Computed values

C3Ca3IrN3 (P6_3/m); r2SCAN; averaged LO-phonon energy E_LO: 45 meV
Ag3RbS2 (C2/m); r2SCAN; averaged LO-phonon energy E_LO: 19 meV
CdCsHoTe3 (Cmcm); r²SCAN+rVV10 and r²SCAN; averaged LO-phonon energy E_LO: 16 meV
SrCuScTeS2 (Cmcm); r2SCAN; averaged LO-phonon energy E_LO: 30 meV
barium oxide (P6_3/mmc); r2SCAN; averaged LO-phonon energy E_LO: 49 meV
Mg2N3V (Cmc2_1); r2SCAN; averaged LO-phonon energy E_LO: 90 meV
Zn2InTaN4 (Pmn21); r2SCAN; averaged LO-phonon energy E_LO: 70 meV
LuPrSe3 (Cmcm); r²SCAN+rVV10 and r²SCAN; averaged LO-phonon energy E_LO: 25 meV
pyrite-type ZnSe2 (Pa-3); r2SCAN; averaged LO-phonon energy E_LO: 21 meV
Ca2S5ZnZr (Cmc2_1); r2SCAN; averaged LO-phonon energy E_LO: 34 meV
BeHgS2 (Cm); r2SCAN; averaged LO-phonon energy E_LO: 27 meV
CASN (P2_1); r2SCAN; averaged LO-phonon energy E_LO: 83 meV
OPrSbZn (P4/nmm); r2SCAN; averaged LO-phonon energy E_LO: 32 meV
Lu3Ga5O12 garnet; r2SCAN; averaged LO-phonon energy E_LO: 66 meV
MgZnS2 (Pmc21); r2SCAN; averaged LO-phonon energy E_LO: 47 meV
F4La2S2Sr (I4/mmm); r2SCAN; averaged LO-phonon energy E_LO: 43 meV
lithium niobite (P6_3/mmc); r2SCAN; averaged LO-phonon energy E_LO: 64 meV
indium monosulfide (R3m); r²SCAN+rVV10 and r²SCAN; averaged LO-phonon energy E_LO: 38 meV
Ag2MgS4Sn (P-42m); r2SCAN; averaged LO-phonon energy E_LO: 36 meV
Al4BaO12Sb2 (I4/m); r2SCAN; averaged LO-phonon energy E_LO: 65 meV
CdCsTe3Tm (Cmcm); r²SCAN+rVV10 and r²SCAN; averaged LO-phonon energy E_LO: 16 meV
HfOS (P213); r2SCAN; averaged LO-phonon energy E_LO: 57 meV
O8SnSr6 (Fm-3m); r2SCAN; averaged LO-phonon energy E_LO: 59 meV
rock-salt TlBr (Fm-3m); r²SCAN+rVV10 and r²SCAN; averaged LO-phonon energy E_LO: 14 meV
BaMgPSbSr (Cmc2_1); r²SCAN+rVV10 and r²SCAN; averaged LO-phonon energy E_LO: 25 meV
BeCN2 (I-42d); r2SCAN; averaged LO-phonon energy E_LO: 112 meV
BaBiMg2Sb (P3m1); r²SCAN+rVV10 and r²SCAN; averaged LO-phonon energy E_LO: 21 meV
CaO6PdSe (P312); r2SCAN; averaged LO-phonon energy E_LO: 60 meV
F6RhSc (R-3); r2SCAN; averaged LO-phonon energy E_LO: 70 meV
Ca2NSbSr (P4/mmm); r2SCAN; averaged LO-phonon energy E_LO: 35 meV
BaS4Y2 (Cmcm); r²SCAN+rVV10 and r²SCAN; averaged LO-phonon energy E_LO: 35 meV
Se2SrTe (Pm); r²SCAN+rVV10 and r²SCAN; averaged LO-phonon energy E_LO: 17 meV